Simulation summary

crystal	symmetry	case	functional	remark	result
unsupported 5-cation-layer Hf0.5Zr0.5O2 (001) slab cleaved from the monoclinic P21/c phase	-	bare, with alternating planes of hafnium and zirconium	one-shot HSE06 on r2SCAN+rVV10 orbitals and geometries	not checked against measurements; the k-mesh can miss a band edge	bulk-referenced EA on the higher-vacuum-level side of the slab 2.95 eV; Eea relative to the bulk conduction-band edge (face with the lower vacuum energy) 2.89 eV
AP-stacked WSe2/MoSe2 vdW heterobilayer (bottom → top, AbA CbC)	-	stacking listed bottom to top, anions in uppercase, layers strained to a common in-plane lattice constant	rev-vdW-DF2	not checked against measurements	energy of the valence band top measured from the vacuum level above -5.358 eV; CBM energy referenced to the top-surface vacuum level -4.056 eV
α-quartz silica	-	boron–carbon defect pair (B_Si–C_Si), charge 0, spin 1/2, about C1 symmetry, nucleus: Si with 4 O at 1.61 to 1.62 Å, 4.08 Å from the atom with the most spin	DFT-HSE06	-	spin-up minus spin-down electron count in the atom's Voronoi cell 0.002 electrons; local p-channel spin population (PAW-sphere projection) 0.001 electrons; d-orbital spin population in the atom's PAW sphere 0.001 electrons
atomic Br adsorbed on Mo(110) precovered with 8.9 C per nm²	-	1.12 nm² cell	rev-vdW-DF2	the surface itself rearranges; the layer rearranges into a lower form than its reference; the layer has a lower arrangement that the search missed; may include a further rebuilding of the surface	shortest adsorbate-to-substrate Br–Mo bond distance 2.62 Å
the reaction CH3NHCCH2* → CH2CNHCH2* + H* on Co(0001)	-	-	optB88-vdW//rev-vdW-DF2	the same calculation in rev-vdW-DF2 missed its lab check	activation energy (Ea) relative to the adsorbed reactant state 0.95 eV
amorphous 2:1:1 indium-gallium-zinc oxide	-	In atom (bonded to 5 O; to 6 O without the defect; 3.95 Å from the defect) at interstitial H (charge -1; as a hydroxyl; nearest metals Ga at 2.4 Å, In at 2.5 Å, In at 2.6 Å, Zn at 2.7 Å and In at 3.0 Å)	DFT-r2SCAN	such values missed their lab check, which had only other elements; a learned potential made the glass; it may ionize in a larger cell; metals trap two of the electrons, and in HSE06 such forms are almost never as stable as charge +1	quadrupole coupling constant C_Q of ¹¹⁵In -146 MHz; asymmetry parameter of the nuclear quadrupole interaction 0.23
pristine Ru(0001)	-	reaction [C3H8N]* + HfCp(NMe2)3 → NMe2* + [C3H8N]Hf(C5H5)(NMe2)2* (HfCp(NMe2)3 = (cyclopentadienyl)tris(dimethylamido)hafnium) at a full inhibitor layer of trimethylamine (bound by NMe3 → C3H8N* + ½ H2; 3.2 per nm²), less one molecule per cell,, A = 1.57 nm² per cell	r2SCAN+rVV10	not checked against measurements; a product has no bond to the surface, and might desorb	reaction energy with the products still adsorbed, referenced to the separated reactants -0.13 eV
4H-silicon carbide	-	magnesium–oxygen defect pair (Mg_Si–O_i), 4H polytype, charge -2, C1 symmetry, local vibrational mode: the 2nd highest of 2 found about its light atoms, mostly of atoms other than the defect's O	DFT-r2SCAN	-	squared amplitude of the normalized mass-weighted eigenvector on a C atom 1.41 Å from the defect O 0.73; fraction of the mode's kinetic energy on a nearby Si atom (larger contribution of 2 such atoms) 0.09; fraction of the mode's kinetic energy on a nearby Si atom (smaller contribution of 2 such atoms) 0.08; KE(defect O)/KE(mode) 0.05
low-density amorphous structure of InGaZnO4 at 5.53 grams per cubic centimetre	-	Ga atom (bonded to 4 O; 3.49 Å from the defect) at interstitial H (charge -1; as H on metal; nearest metals Zn at 1.7 Å, In at 1.9 Å, Zn at 3.0 Å, Ga at 3.3 Å and Ga at 3.5 Å)	LAK on r2SCAN geometries	such values missed their lab check; a learned potential made the glass; usually not the lowest form at this charge	C_Q(⁷¹Ga) 24.1 MHz
a Ga dangling bond (backed by three N) near the interface of Si3N4 on the polar faces of GaN	-	0.6 Å into the GaN from interface 1, the Ga face, (0001), of GaN against Si3N4	DFT-HSE06	one site in one model; the defect moves or rebonds away from this site	spin-only total magnetic moment of the supercell, charge state -1 0.00 μB; minimum bond length at the Ga atom (Ga–N bond), charge state -1 1.976 Å; atomic charge of Ga in the intrinsic atomic orbital basis, charge state -1 0.56 e
one Mo adatom on freestanding perfect 1H-WSe2 monolayer with the in-plane lattice expanded by 4% biaxially	-	at its final position after adsorption	r2SCAN+rVV10	this method missed its lab check	atom–sheet distance, measured from the sheet's mid-plane 3.00 Å
the Σ39 (752)[-111] symmetric tilt grain boundary in fcc Cu	-	-	DFT-PBEsol	not checked against measurements	work of separation of the interface 2.93 J m-2
Rh self-diffusion along the Σ5 (001) twist grain boundary in fcc Rh	-	-	DFT-r2SCAN	this method missed its lab check	Q = E_f + Em along [310] (E_f = 0 if no defect must form) 1.65 eV; Q = E_f + Em along [-130] (E_f = 0 if no defect must form) 1.66 eV
polar orthorhombic (Pca21) HfO2	-	(101) growth plane, -1% biaxial strain	r2SCAN+rVV10	not checked against measurements	a-axis lattice constant 5.229 Å; b 4.968 Å; cell parameter c 5.039 Å
layered hexagonal (held flat) GaN with Gd on 16.7% of the cation sites	-	clamped to the wurtzite phase's (0001) plane at -3% biaxial strain, one quasi-random Ga40Gd8N48 cell	DFT-PBEsol	not checked against measurements	relative energy with respect to the wurtzite film 508.7 meV per formula unit
bare C54 TiSi2(001) surface	-	tetrakis(dimethylamido)hafnium adsorbed on a full inhibitor layer of 3-hexyne (bound by hexyne → C6H9* + H*; 2.6 per nm²), less one molecule per cell,, A = 1.57 nm² per cell	transition-state theory on optB88-vdW//r2SCAN+rVV10	not checked against measurements; the slab has a lower form; with estimated vibrations	kB T² d ln k_des/dT for molecular desorption at 250 °C 1.81 eV; log10[k_des,mol (s⁻¹)] at 150 °C 2.4; log10[k_des,mol (s⁻¹)] at 250 °C 6.6; log10[k_des,mol (s⁻¹)] at 350 °C 9.4
In-doped Si (Fd-3m, 9.2×10²⁰ cm⁻³, 1.85 at.% substitutional In)	-	periodic dopants in charge state q = 0, undoped lattice parameters from r2SCAN, w/o SOC	DFT-r2SCAN	not checked against measurements; one dopant per cell can't show mixed charge states	free holes per dopant 1
diamond cubic Si	Fd-3m	W on Si's site	DD-RSH-CAM	a charge may not be stable	max. stable charge state q 0.00 e; lowest stable net charge -1 e
H2Se adsorbed on β-Si3N4(0001) with 6.0 NH2 and 6.0 NH per nm²	-	coverage 0.67 per nm², intact	r2SCAN+rVV10	not checked against measurements; at best metastable, as a reacted form is lower in r2SCAN+rVV10	ΔE_ads (negative means binding) -0.32 eV
bulk SiGe (F-43m) in which 1.56% of the silicon sites are occupied by aluminum (impurity density 3.7×10²⁰ cm⁻³)	-	ordered alloy, periodically repeated neutral dopants, lattice constants fixed at the undoped r2SCAN values, no SOC	LAK on r2SCAN geometries	the same calculation in HSE06 missed its lab check	calculated ΔEg (undoped host, same hole density, jellium background) 0.007 eV; optical effective mass m*_opt of the dopant-free host with as many holes and a uniform neutralizing background 0.314 m0; unscreened free-carrier plasma energy of the dopant-free host under p-type jellium doping to the same carrier concentration 1.27 eV
the reaction cyclo[CCHCHCHCHCH]* → cyclo[CCCHCHCHCH]* + H* on Mo/Si-terminated tetragonal MoSi2(110)	-	-	rev-vdW-DF2	-	breaking C-H bond distance at the TS 1.66 Å; imaginary frequency of the transition state (magnitude, rigid slab) 795 cm⁻¹; transition-state net Bader charge of the adsorbate -1.51 e; ZPE correction to the forward barrier -0.11 eV
fluorine-on-oxygen substitutional defect in amorphous indium-gallium-zinc oxide (In:Ga:Zn molar ratio of 2:1:2)	-	O site, first shell in the undefected cell: 2 Zn at 2.03, 2.08 Å + 2 In at 2.11, 2.25 Å	HISS	a learned potential made the glass; not checked against measurements; one site in one model; includes a lasting rearrangement of the glass	(-1/+1) CTL below the CBM -0.47 eV
SiClF_ad → SiCl_ad + F_ad on δ-Ni2Si (100) (Ni-terminated, axes b < a < c)	-	-	RPBE//rev-vdW-DF2	not checked against measurements	surface reaction energy ΔE, each adsorbate in its own cell 0.34 eV
reaction Ir(C2H4)(acac)* → Ir(acac)* + C2H4* on Ir(111)	-	acac: acetylacetonate	rev-vdW-DF2	this method puts whole depositions too far uphill	surface reaction energy ΔE, each adsorbate in its own cell 0.15 eV